Computed values

Formula & Symmetry & Theory & avg. NN distance at the Nb site (4 neighbors) [Å] \\
\hline
Zr$_{2}$Nb$_{2}$Ge$_{3}$ & C2/m & r²SCAN & 2.703 \\